| Compound | Space group | System | Method | Remark | Result |
|---|---|---|---|---|---|
| Rb2SiF6 | Fm-3m | - | r²SCAN | - | calculated smallest valence-to-conduction band gap at the same k-point 8.321 eV |
| TaVWSi6 | Fmm2 | (010) surface, 15.8 Å film | WC | - | calculated band gap 0.00 eV |
| intermetallic Ba2IrCu | R3m | Ag incorporated on the Cu sublattice, sublattice concentration 1/7 | SevenNet-l3i5 (machine-learned potential) | - | energy of substitution 0.38 eV |
| nickel indium carbide Ni6In2C | Fm-3m | (111) face, film thickness 13.0 Å | r²SCAN | - | γ_surf 1.43 J/m2 |
| χ-WCo3 | - | Al incorporated on the W sublattice, sublattice concentration 1/6 | r²SCAN | - | mean density of states in a window of roughly ±0.4 eV centred on EF 0.703 states/eV per atom; spin polarisation near the Fermi level -26.95 %; total spin moment ms of the cell 8.744 Bohr magnetons; highest spin moment of any atom 0.699 Bohr magnetons |
| scandium hafnium nitride Sc5HfN4 | C2/m | - | MACE-MPA-0 (machine-learned potential) | - | E_form -1.58 eV/atom |
| intermetallic Rh3Sn4 | - | (100) film, around 12 angstroms thick, outermost rhodium swapped out for cobalt | GGA-PBEsol | - | calculated band gap 0.00 eV |
| intermetallic Hf6VZn5(010) surface | Cmmm | film thickness 13.9 Å | GGA-PBEsol | - | calculated band gap 0.00 eV |
| intermetallic Mg6InGa5(010) surface | C2/m | film thickness 19.3 Å | LDA | doubtful: it includes the strain energy of another functional's geometry | γ_surf 0.89 J/m2 |
| intermetallic Mg5Cu(10-10) surface | P-62m | film thickness 9.2 Å | HSE | doubtful: it includes the strain energy of another functional's geometry | γ_surf 0.82 J/m2 |
| In8Ga4Sb9P3 | Fmm2 | - | HSE | doubtful: it includes the strain energy of another functional's geometry | mixing energy relative to In2GaP3 and In2GaSb3 in the P-4m2 structure 25.56 meV/atom |
| AuAg2GeSe4 | I-4 | - | r²SCAN | - | mean density of states in a window of roughly ±0.4 eV centred on EF 0.503 states/eV per atom |